Computed values

Q: What does r2SCAN+rVV10 with HSE06 band edges give for Fm-3m Fe3Si(100) on Pmna PdP2O6(210) (remark: this method failed a lab check: a barrier's change between two metals on one substrate)?
A: The Schottky barrier Φ_n is 2.77 eV and the Schottky barrier Φ_p is 1.19 eV.

Q: What does r2SCAN+rVV10 give for the α-W(110)/tungsten disulfide (0001) interface?
A: The minimum atom–atom distance between film and substrate is 2.45 Å and the potential step due to the interface dipole is 0.35 eV.

Task: estimate the r2SCAN with HSE06 band edges result for the germanium(001)–Ti2In5 interface (remark: this method failed its lab check).
Answer: Schottky barrier Φ_n 0.43 eV and Schottky barrier Φ_p 0.22 eV

Q: What does r2SCAN give for the SiGe(110)–tin interface?
A: The interfacial energy is 0.56 J m-2.

Q: What does r2SCAN give for the 6H-SiC(0001)–Hf5Si3 interface?
A: The interfacial energy is 1.74 J m-2.

Task: estimate the r2SCAN+rVV10 with HSE06 band edges result for hexagonal niobium nitride (10-10)/zinc selenide (110) (remark: this method failed a lab check: a barrier's change between two metals on one substrate).
Answer: Schottky barrier Φ_n 1.92 eV and Schottky barrier Φ_p 0.43 eV

Task: estimate the r2SCAN+rVV10 with HSE06 band edges result for rubidium pentasulfide (001) with an InGaSb2(100) [zincblende (110)] overlayer.
Answer: barrier height for holes going from InGaSb2 to Rb2S5 1.93 eV and barrier height for electrons going from Rb2S5 to InGaSb2 -0.71 eV

Q: What does dielectric-dependent PBE0 give for a-Sc0.7Ca0.3O1.35 in contact with 4H-SiC (remark: a learned potential made the glass)?
A: The calculated insulator band gap is 5.758 eV.

Task: estimate the r2SCAN+rVV10 result for monolayer WSi2N4 on Ag(111).
Answer: unrelaxed work of separation W_sep 0.456 J m-2, out-of-plane spacing between the 2D layer and the electrode 3.074 Å, WF of the contact 4.552 eV and vacuum level change (sheet-covered minus bare surface) -1.102 eV

Task: estimate the r2SCAN+rVV10 with HSE06 band edges result for beryllium(0001)/lanthanum scandate (100) (orthorhombic perovskite structure).
Answer: Schottky barrier Φ_n 1.61 eV

Q: What does r2SCAN+rVV10 give for Pm-3m ScAl3(110) on C2/m MgMoO4(110) (remark: this method failed a lab check: work of separation)?
A: The separation work is 1.17 J m-2.

Task: estimate the r2SCAN+rVV10 with HSE06 band edges result for a MoTeS/WTeS heterobilayer.
Answer: barrier height for electrons going from WTeS to MoTeS -0.338 eV

Task: estimate the r2SCAN+rVV10 result for I4/mmm Y2BiO2(101) on Pnma BaSi2O5(100).
Answer: minimum atom–atom distance between film and substrate 2.40 Å and potential step due to the interface dipole 1.62 eV

Q: What does r2SCAN give for the F-terminated diamond(001)–ZrCr2 interface?
A: The interfacial energy is -1.59 J m-2.

Q: What does r2SCAN with HSE06 band edges give for the 6H-SiC(0001)–zirconium dodecaboride interface (remark: this method failed its lab check)?
A: The Schottky barrier Φ_n is 0.38 eV and the Schottky barrier Φ_p is 2.53 eV.

Q: What does r2SCAN+rVV10 with dielectric-dependent hybrid r2SCAN band edges give for CdZnTe2(001) [zincblende (100)] with a cadmium tin arsenide (100) overlayer, lattice match 3 (remark: not checked against measurements)?
A: The barrier height for holes going from CdSnAs2 to CdZnTe2 is 0.57 eV and the barrier height for electrons going from CdZnTe2 to CdSnAs2 is -1.05 eV.